First-principles data

According to r2SCAN on HSE06 geometries, an interstitial C atom in monoclinic ZrO₂ (charge -1, spin 1/2, about C1 symmetry, nucleus: Zr with 7 O at 2.05 to 2.34 Å and 1 C at 2.47 Å, 2.47 Å from the atom with the most spin) (remark: this charge is never the stable one) has a quadrupolar coupling constant of ⁹¹Zr of -27.1 MHz and a spin density integrated over the atom's Voronoi cell of 0.104 electrons.

At the r2SCAN on HSE06 geometries level, F on the O site adjacent to a vacancy on the O sublattice in HfZrO₄ (Pc) (polar orthorhombic phase, Hf and Zr in alternate (001) planes, charge 0, spin 1/2, on the O site with 2 Hf and 1 Zr at a mean 2.11 Å and the O site with 2 Hf and 2 Zr at a mean 2.19 Å, about C1 symmetry, nucleus: Zr with 6 O at 2.07 to 2.25 Å, with the most spin) (remark: not checked against measurements) shows a quadrupolar coupling constant of ⁹¹Zr of -26.1 MHz.